Simulation summary

compound	system	theory	remark	result
a-SiO₂ with 4.1 F atoms/nm²	etch step (*O)SiF3 + HF(g) + H2O(g) → *OH + H2O(g) + SiF4(g) (HF breaking the last Si-O back bond, with H2O as the proton's relay; once the site has reacted with 2 HF), Si site with initial Si-F bond lengths of 1.56, 1.57 and 1.57 Å and Si-O of 1.60 Å, cleavage of the 1.60 Å bond, 1.45 nm² surface cell	r2SCAN+rVV10	one patch of a glass that a learned potential made; one site of one small amorphous model; the saddle covers only part of the step; the saddle may be that of another motion; the surface is metastable, as it has a lower form; charges from the smooth valence density	AIM atomic charge of the reacting Si at the TS geometry 3.30 e; AIM atomic charge of the reacting F at the TS geometry -0.84 e
hydroxylated α-Al2O3(0001), with 15.3 bridging OH per nm²	reaction O-H* + SiHMe3 → O-SiMe3* + H2 (first ligand exchange), 1.37 nm² cell	r2SCAN+rVV10	charges from the smooth valence density	net charge on the reacting Si atom from Bader analysis of the transition state 2.84 e
β-Si₃N₄(0001) surface with 6.0 Si-H and 6.0 NH groups per nm²	etch step (*N)2(*NH)SiH + HF(g) + HF(g) → (*N)2SiHF···*NH2 + HF(g) (HF adding across the Si-N back bond (to *NH), with a second HF as the proton's relay), 1.50 nm² supercell	r2SCAN+rVV10	charges from the smooth valence density	AIM atomic charge of the reacting Si at the TS geometry 2.97 e; AIM atomic charge of the reacting N at the TS geometry -1.78 e